one Hf atom on free-standing pristine monolayer 1T-TiS2; r2SCAN+rVV10 (remark: this method missed its lab check; a lower state that displaces an atom of the sheet isn't counted); binding energy at the most stable site, relative to the free atom (positive = bound): 6.90 eV; energy change on moving one Hf atom from the bulk to its most stable site: -0.21 eV
amorphous Si₃N₄ film surface with NH₂ and NH site densities of 4.3 and 4.3 nm⁻², respectively, reaction NH2* + phenol → OPh* + NH3, surface cell area 1.16 nm², p = 10 Pa; transition-state theory on optB88-vdW//r2SCAN+rVV10 (remark: r2SCAN+rVV10 missed its lab check on sticking probabilities; its edge-sharing tetrahedra may be unusually reactive; one patch of a glass that a learned potential made; the slab has a lower form; with estimated vibrations); log10 of the site-normalized net reaction rate in s⁻¹ at 150 °C, with competing channels neglected: -2.2; log10 of the site-normalized net reaction rate in s⁻¹ at 250 °C, with competing channels neglected: -1.9; log10 of the site-normalized net reaction rate in s⁻¹ at 350 °C, with competing channels neglected: -1.8; log10 of the site-normalized net reaction rate in s⁻¹ at 450 °C, with competing channels neglected: -1.7
CF₃C(O)CCO* fragmentation step giving CC(CF₃)O* + CO* on an Ir(211) slab; rev-vdW-DF2; length of the breaking C-C bond at the TS: 1.97 angstrom; modulus of the imaginary harmonic frequency of the transition structure on a rigid slab: 471 cm-1; total net Bader charge of the adsorbed species in the TS geometry: -0.76 e; ZPE correction to the forward barrier: -0.08 eV
Al₃Sc intermetallic [Pm3̄m], V_Sc–O complex, O coordinated by 3 Al, vacancy formation energy included, O referenced to O₂ gas and removed Sc to elemental Sc; PBEsol on rescaled r2SCAN geometries (remark: not checked against measurements); solution energy E_sol excluding zero-point energy: -0.63 eV; impurity solution energy after r2SCAN zero-point correction: -0.59 eV
SiH₂Cl₂* on hexagonal La₂O₃(0001) hydroxylated to 10.0 OH per nm², coverage 0.83 per nm², reacted: split into SiH2 (on O) and 2 × Cl (on La), 2 Si-Cl bonds opened; rev-vdW-DF2//r2SCAN+rVV10 (remark: not checked against measurements; one of several forms of this termination; the surface is metastable, as it has a lower form; other products may be lower); reactive adsorption energy from the gas (negative if exothermic): -3.05 eV
interstitial H near the interface of SiO2 on Si(111), 1.2 Å into the amorphous SiO2 from interface 2, bonded to 1 O at charge +1, bonded to 1 Si at charge -1; TASK (remark: one site in one model; shallow levels aren't counted; a stable charge may be missing); ground-state charge state in the p-type limit (E_F at the Si VBM): 1 e; stable charge state with the Fermi level at the conduction band minimum of Si: -1 e
Br⁻ + MoBr(CO)₃⁺ ion-pair channel of gas-phase MoBr₂(CO)₃ under electron impact; r2SCAN-D4//ωB97X-D3(BJ) (remark: not checked against measurements; a ground state's spin is unsure); 0 K thermochemical threshold energy: 7.76 eV
overlayer of C₂H₅ on Al-terminated Al₃Ta(110), slab area 1.4 × 10⁻¹⁴ cm² per cell; optB88-vdW//rev-vdW-DF2 (remark: not checked against measurements); mean formation energy per adsorbate at 6.5 per nm², against CH₄(g) and H₂(g): 1.18 eV; mean formation energy per adsorbate at 7.2 per nm², against CH₄(g) and H₂(g): 1.36 eV
the reaction WOCl4* + Al* → WOCl3* + AlCl* on W(110); RPBE//rev-vdW-DF2 (remark: the barrier may be too low, as DFT didn't follow the whole path); energy barrier measured from the isolated adsorbed reactants: 0.41 eV
a-InGaZnO₄ (cooling rate 270 K/ps), Ga atom (bonded to 4 O at 1.81 to 1.90 Å), non-defective cell, melt-quench realization 8; HSE06 on r2SCAN geometries (remark: such values missed their lab check; a learned potential made the glass); ⁷¹Ga quadrupole coupling constant (C_Q): -12.6 MHz
aqueous cleavage of the Si-O bond of Si(CH3)-O at a corner of the cage Si4O6, whose other corners bear H (a cluster model of a low-k organosilicate) by F⁻, 3 additional explicit H₂O, etchant at 1 mol L⁻¹, associative reaction path; r2SCAN-D4/SMD//B3LYP-D4 (remark: this method missed its lab check; the change with temperature is unreliable); log10 of the Eyring rate constant per bond (s⁻¹) at 80 °C and 1 M etchant: 5.2
cuprite Cu₂O, Fe at an interstitial site, chemical potentials referenced to the elemental phases; rev-vdW-DF2 with HSE06 band edges (remark: a lower state may be missing; not checked against measurements); formation energy for E_F in the middle of the band gap: 2.40 eV; most stable charge state with the Fermi level at midgap: 1 e
Ce-doped monoclinic Hf₀.₅Zr₀.₅O₂ (P21/c) with 12.5% of cation sites substituted, 0% biaxial strain relative to the polar phase's (001) plane, lowest-energy orientation for this phase, one Hf₁₄Zr₁₄Ce₄O₆₄ SQS cell; r2SCAN+rVV10; Q_Bader(Ce), mean: 2.41 e; Q_Bader(Hf), mean: 2.72 e; Q_Bader(Zr), mean: 2.68 e; Q_Bader(O), mean: -1.33 e
amorphous oxide with a metal composition of In:Ga:Zn = 5:1:3, O atom (bonded to 3 In and 1 Zn; 3.06 Å from the defect) at an O vacancy (charge 0; the missing O was bonded to 3 In; nearest metals In at 2.0 Å, Zn at 2.2 Å, In at 2.4 Å, In at 2.5 Å and In at 2.9 Å); HSE06 on r2SCAN geometries (remark: such values missed their lab check; a learned potential made the glass; the structure isn't a minimum in HSE06; it may ionize in a larger cell); ¹⁷O NMR quadrupolar coupling parameter C_Q: 2.83 MHz
reaction HfF(OH)₂(g) → Hf(OH)₂(g) + F(g); PBE0-D3(BJ)//ωB97X-D3(BJ) (remark: not checked against measurements); BDE at 0 K: 6.72 eV
fcc Cu, He interstitial migration, path: the lowest for long-range travel; GGA-PBEsol (remark: this method missed its lab check); lowest eigenvalue of the saddle-point elastic dipole tensor relative to the orientation-averaged ground state (positive for lattice expansion): -2.0 eV; intermediate principal component of the activation elastic dipole, saddle point minus orientation-averaged ground state (positive if it expands the crystal): 0.7 eV; maximum eigenvalue of the elastic dipole difference P_saddle − ⟨P_gs⟩, with ⟨ ⟩ the average over orientations (positive = expansive): 0.7 eV
monoclinic Hf₀.₅Zr₀.₅O₂ (P21/c) (010) surface, with water at a chemical potential of -1.0 eV from a free molecule's energy at 0 K, lowest termination found; r2SCAN+rVV10 (remark: not checked against measurements); water coverage: 7.5 H2O per nm²
gas-phase reaction cyclo[C(CH3)CH2CH2CH2CH2CH] → cyclo[C(CH3)CCHCH2CH2CH2] + H2; PBE0-D3(BJ) (remark: not checked against measurements); heat of reaction, ΔH, at 298 K: 304.5 kJ mol⁻¹; ΔS at 298 K and 1 bar: 132 J/(mol K)
amorphous oxide with a metal composition of In:Ga:Zn = 3:1:2, In atom (bonded to 5 O at 2.04 to 2.33 Å), non-defective cell, melt-quench realization 2; r²SCAN (remark: such values missed their lab check, which had only other elements; a learned potential made the glass; the sign means little, as η is near 1); ¹¹⁵In C_Q: -110 MHz; asymmetry parameter η of the electric field gradient tensor: 0.94
amorphous gallium zinc oxide with an atomic Ga:Zn ratio of 1:1, Ga atom (neighbours O at 1.86, 1.91 and 2.07 Å; nearest metal Zn at 3.17 Å; 1.57 Å from the defect) with the most spin in its sphere at an O vacancy (charge +1; the missing O was bonded to 2 Ga and 1 Zn; nearest metals Ga at 1.6 Å, Zn at 2.6 Å, Ga at 2.7 Å, Ga at 3.1 Å and Zn at 3.2 Å); LAK on r2SCAN geometries (remark: not checked against measurements; a learned potential made the glass; the isotropic part lacks core polarization; this form is never the stable one in HSE06); Ga-69 isotropic HFCC: 4385 MHz; gallium-69 principal hyperfine value of least magnitude: 4308 MHz; intermediate-magnitude ⁶⁹Ga A-tensor principal component: 4309 MHz; ⁶⁹Ga hyperfine principal value (largest in magnitude): 4539 MHz
amorphous WO3 with 4.1 OH per nm² (a model of tungsten's native oxide), reaction BuSH → SBu* + H* (by S-H scission; BuSH = butanethiol), 1.46 nm² cell; r2SCAN+rVV10 (remark: one patch of a glass that a learned potential made); H–O separation at the saddle point for the bond that forms: 1.26 angstrom; S–W separation at the saddle point for the bond that forms: 2.56 angstrom; d_TS(S–H) of the bond cleaved in the reaction: 1.57 angstrom; lower bound on ν_imag of the transition state: 911 cm-1
Au_6 cluster on Ru(0001) with a 1/4 ML (2×2) O overlayer in hcp hollow sites, lowest-energy 3D or upright configuration; r2SCAN+rVV10 (remark: the slab's magnetism may be an artefact); smallest Au-Au separation within the cluster: 2.68 angstrom; nearest-neighbour distance to surface Ru: 2.69 angstrom; Q_Bader of the cluster: -0.64 e; cluster-projected net spin moment, Hirshfeld scheme: 0.0 μ_B; cluster–substrate binding energy excluding the relaxation of the detached cluster (positive = bound): 10.21 eV
amorphous indium zinc oxide with an atomic In:Zn ratio of 5:1, O atom (neighbours Zn at 1.98 Å (which has 4 O), In at 2.08 Å (5 O), In at 2.16 Å (5 O), In at 2.31 Å (6 O); 2.43 Å from the defect) at interstitial H (charge 0; as H on metal; nearest metals Zn at 1.7 Å, In at 2.1 Å, In at 3.0 Å, In at 3.1 Å and In at 3.2 Å); r²SCAN (remark: a learned potential made the glass; the structure isn't a minimum in HSE06; this form is never the stable one in HSE06); A_iso(¹⁷O): -29.8 MHz; smallest-magnitude principal value of the ¹⁷O hyperfine tensor: -14.5 MHz; ¹⁷O hyperfine principal value (intermediate in magnitude): -14.6 MHz; largest-magnitude ¹⁷O A-tensor principal component: -60.3 MHz
a single Ru adatom on Ta(110) with Zn in a quarter of its top layer; transition-state theory on r2SCAN+rVV10 (remark: not checked against measurements; the added element's arrangement is assumed; the prefactor is assumed, and may be tenfold off); exchange frequency per pathway with a surface atom at 25 °C: 0.00012 s⁻¹; exchange frequency per pathway with a surface atom at 100 °C: 0.24 s⁻¹; exchange frequency per pathway with a surface atom at 250 °C: 1400 s⁻¹; exchange frequency per pathway with a surface atom at 400 °C: 170000 s⁻¹